r²SCAN+rVV10//rev-vdW-DF2 run on AlHCl2 on Al-terminated gamma-TiAl(110) (remark: the same calculation in rev-vdW-DF2 missed its lab check on binding energies; the slab's lower magnetic state isn't used) finished: Gibbs adsorption energy within the harmonic approximation at 200 °C and 10 Pa = -0.86 eV, Gibbs adsorption energy within the harmonic approximation at 300 °C and 10 Pa = -0.60 eV, Gibbs adsorption energy within the harmonic approximation at 400 °C and 10 Pa = -0.34 eV